First-principles data

According to ωB97M-V//ωB97X-D3(BJ), the gas-phase dissociation NbCl5(NHMe2) → NbCl5 + HNMe2 (remark: not checked against measurements) has a bond dissociation energy at 0 K of 1.22 eV.

At the ωB97M-V//ωB97X-D3(BJ) level, the gas-phase dissociation Pt(CO)3(PMe3) → Pt(CO)2(PMe3) + CO (remark: not checked against measurements) shows a bond dissociation energy at 0 K of 0.72 eV.

At the PBE0-D3(BJ)//ωB97X-D3(BJ) level, the gas-phase dissociation Fe(C6H6)(C4H6) → Fe(C6H6) + 1,3-C4H6 (ligand: butadiene) (remark: not checked against measurements; the double hybrid and the other functionals disagree) shows a bond dissociation energy at 0 K of 2.12 eV.

At the ωB97M-V//ωB97X-D3(BJ) level, the gas-phase dissociation AlMe2(NC4H8) → AlMe(NC4H8) + CH3 (ligand: pyrrolidino) (remark: not checked against measurements) shows a bond dissociation energy at 0 K of 3.70 eV.